| crystal | space group | method | bulk modulus B [GPa] |
|---|---|---|---|
| YSb$_3$O$_9$ | Cmcm, no. 63 | r²SCAN | 152 |
| LaSc$_2$P$_3$ | P$\bar{3}$m1, no. 164 | r²SCAN | 90 |
| Sr2CuZn2P3 | P63/mmc | r²SCAN | 71 |
| Ba$_3$Pd$_2$As$_3$ | Cmcm, no. 63 | r2SCAN+rVV10 | 55 |
| Sr$_5$Mg$_4$Zn | P4/mmm, no. 123 | r²SCAN | 22 |
| ZnCrN$_2$ | I$\bar{4}$2d, no. 122 | r²SCAN | 184 |
| Nb$_5$W$_4$ | I4/mmm, no. 139 | r²SCAN | 229 |
| antiperovskite Mg$_3$BiN | - | r²SCAN | 81 |
| V$_5$Si$_3$B | P6$_3$/mcm, no. 193 | r²SCAN | 218 |
| Ca$_3$Ir$_2$C | C2/c, no. 15 | r²SCAN | 76 |
| Ca$_4$Zn$_2$N | I4$_1$/amd, no. 141 | r²SCAN | 43 |
| Hf$_2$ZrNi$_2$Rh$_2$As$_4$ | Pm, no. 6 | r²SCAN | 154 |